Calculated properties

Calculations on CO-covered Ru(0001) (simulation cell of 1.02 nm² in the surface plane) with r2SCAN+rVV10//rev-vdW-DF2 (remark: the surface itself rearranges; at best metastable in rev-vdW-DF2; a forced packing, past saturation) yield an integral adsorption energy per adsorbate at 19.6 nm⁻² (negative if bound) of -0.54 eV.

Calculations on C$_{6}$H$_{6}$-covered Mo(321) (simulation cell of 1.67 nm² in the surface plane) with optB88-vdW//rev-vdW-DF2 (remark: not checked against measurements) yield an integral adsorption energy per adsorbate at 0.6 nm⁻² (negative if bound) of -2.28 eV, an integral adsorption energy per adsorbate at 1.2 nm⁻² (negative if bound) of -2.26 eV, an integral adsorption energy per adsorbate at 1.8 nm⁻² (negative if bound) of -2.25 eV and an integral adsorption energy per adsorbate at 2.4 nm⁻² (negative if bound) of -2.12 eV.

Calculations on an adlayer of NO on Si-terminated hexagonal MoSi2(10-11) (1.07 nm² cell) with rev-vdW-DF2 (remark: not checked against measurements) yield an integral adsorption energy per adsorbate at 1.9 nm⁻² (negative if bound) of -2.46 eV and an integral adsorption energy per adsorbate at 2.8 nm⁻² (negative if bound) of -2.40 eV.